formula	symmetry	method	index of refraction (n)	birefringence Δn
Bi3O4I	P4/mmm	r2SCAN, of the electrons alone	2.578	0.182
BeCO3 (beryllium carbonate)	I-4, no. 82	r2SCAN, of the electrons alone, at long wavelengths	1.488	0.087